{"formula": "Te₂₀O₄₁", "sg": "P1, no. 1", "xc": "derived from HSE06, and from the study of self-trapping (r²SCAN, with the carrier's self-interaction removed)", "calculated band gap less the depth of the self-trapped hole's level [eV]": 1.63}
{"formula": "Ba5Nb2O9(O2)", "sg": "C2/c", "xc": "derived from HSE06, and from the study of self-trapping (r²SCAN, with the carrier's self-interaction removed)", "calculated band gap less the depth of the self-trapped hole's level [eV]": 2.16}
{"formula": "KH₂S₃", "sg": "P1, no. 1", "xc": "derived from HSE06, and from the study of self-trapping (r²SCAN+rVV10, with the carrier's self-interaction removed)", "calculated band gap less the depth of the self-trapped hole's level [eV]": 1.60}
{"formula": "Na₃Ge₅SbO₁₄", "sg": "P321, no. 150", "xc": "derived from HSE06, and from the study of self-trapping (r²SCAN, with the carrier's self-interaction removed)", "calculated band gap less the depth of the self-trapped hole's level [eV]": 1.28}